DFT results

HSE06@PBE predicts that a sheet of MoS2 (+0.8% uniaxial strain in its plane, at right angles to a shortest lattice vector) has a computed lowest direct band-gap energy E_dir of 2.345 eV. PBE gives Rb₂TiCl₆ (rubidium hexachlorotitanate) [Fm3̄m] (fixed Rb₂ZrCl₆ cell) a computed lowest direct band-gap energy E_dir of 2.225 eV. HSE06@PBE predicts that Al1 In1 N2 [Cm] (+3.6% strain along [010], no Poisson relaxation) has a computed lowest direct band-gap energy E_dir of 2.085 eV. Experimentally, Al0.5In0.5N (alloy, wurtzite, P63mc) has an optical gap of 2.56 eV (film, sputtered on sapphire, degenerate n-type 10^20-10^21 cm-3, Burstein-Moss shifted). HSE06@PBE gives a sheet of GaTe a computed lowest direct band-gap energy E_dir of 2.290 eV. HSE06@PBE predicts that Cs3GaCl6 [Fm-3m] has a computed lowest direct band-gap energy E_dir of 5.201 eV. HSE06@PBE predicts that CO₂ (carbon dioxide) [C2] (biaxially strained by -4.5% in the (001) plane, cell otherwise fixed) has a computed lowest direct band-gap energy E_dir of 10.36 eV. HSE06 gives Ge1 Sb2 Sc2 Se7 [P3̄m1] (under biaxial strain of +1.5% in the (0001) plane) a computed lowest direct band-gap energy E_dir of 0.777 eV. LDA gives O4 Si1 Sn1 [P4̄2₁m] a computed lowest direct band-gap energy E_dir of 2.068 eV.